| formula | space group | case | functional | cell volume per atom [A^3/atom] |
|---|---|---|---|---|
| CdHg2S2Se | Cmc21 | at 3 GPa | PET-MAD-S 1.6 (machine-learned potential) | 26 |
| Ca4Ni4Al | C2/m | +1.5% biaxial strain in the (010) plane | SevenNet-0 (machine-learned potential) | 21 |
| PdRu$_6$Sn$_4$ | P3m1, no. 156 | - | MACE-MPA-0 (machine-learned potential) | 17 |
| Pb$_2$HfTiO$_6$ | P4/mmm, no. 123 | - | PBEsol | 13 |
| SnZnGe$_2$O$_6$ | R3, no. 146 | R3 ordered phase, 58% dissimilar pairs | r2SCAN | 11 |
| AgCoCu$_2$Al$_6$ | P3m1, no. 156 | - | PET-OMat-S (machine-learned potential) | 15 |
| C$_3$H$_3$BrN$_2$S$_3$ | P2$_1$/m, no. 11 | -1.5% (001) biaxial strain | r2SCAN+rVV10 | 16 |
| Ta$_6$W$_5$Nb | Immm, no. 71 | -1.5% (001) biaxial strain | HSE06 | 17 |